First-principles data

At the vdW-DF2 level, Ta2WVP4 in P-6m2 shows a volume of 16.1 Å3/atom.